In₃Te (No. 166) / PBEsol+D3(BJ) / density of electronic states g(E) within roughly 0.2 eV on either side of the Fermi level: 0.407 states/eV per atom / average electron speed at the Fermi level: 9.614 10⁵ m/s
WMoGa (I4mm), on the lattice of TaMoGa / HSE12s+SOC / density of electronic states g(E) within roughly 0.2 eV on either side of the Fermi level: 0.657 states/eV per atom / average electron speed at the Fermi level: 4.633 10⁵ m/s
Co₈Pd (No. 139), +3% biaxial strain parallel to (001), zero out-of-plane strain / HSEsol (remark: doubtful: the cells may be in different spin or electronic states, so their differences needn't come from the stated change) / density of electronic states g(E) within roughly 0.2 eV on either side of the Fermi level: 0.219 states/eV per atom / degree of spin polarisation around EF: -19.52 % / maximum local spin moment: 2.168 Bohr magnetons / strain energy per atom: -0.728 meV/atom / average in-plane stress (tensile positive): 4.072 GPa
NbSiP (No. 129) / DFT (PBEsol) / density of electronic states g(E) within roughly 0.2 eV on either side of the Fermi level: 0.222 states/eV per atom